{"compound": "β-Ga2O3", "space_group": "C2/m", "system": "C on O's site, in its lowest form at each charge", "method": "DFT-HSE06", "remark": "an unsure charge correction; not checked against measurements", "pressure coefficient of the energy separation from the VBM up to the (+4/0) level [meV/GPa]": -8, "pressure coefficient of the depth of the (+4/0) charge transition level below the conduction band edge [meV/GPa]": 54}
{"compound": "rhombohedral LaAlO3", "space_group": "R-3c", "system": "vacancy of O next to a vacancy of O, in its lowest form at each charge", "method": "DD-r2SCAN", "remark": "rough, as the host's stress is far from linear; a doubtful electronic state; its two charges lie on unlike sites or axes; not checked against measurements", "pressure coefficient of the energy separation from the VBM up to the (+2/+1) level [meV/GPa]": -6, "pressure coefficient of the depth of the (+2/+1) charge transition level below the conduction band edge [meV/GPa]": -3}
{"compound": "alpha-quartz SiO2", "space_group": "P3221", "system": "F on O's site next to a vacancy of Si, in its lowest form at each charge", "method": "DFT-HSE06", "remark": "depends on the cell's size; not checked against measurements", "pressure coefficient of the energy separation from the VBM up to the (0/-1) level [meV/GPa]": -16, "pressure coefficient of the depth of the (0/-1) charge transition level below the conduction band edge [meV/GPa]": 121}